Calculated properties

Calculations on Cu6SnSb [Fm-3m] with DFT-r2SCAN yield a room-temperature resistivity of 7.5 uOhm cm.
With DFT-r2SCAN, we obtain for Rb4AuCl3 [Pm-3m] a formation energy from the elements of -1.71 eV/atom.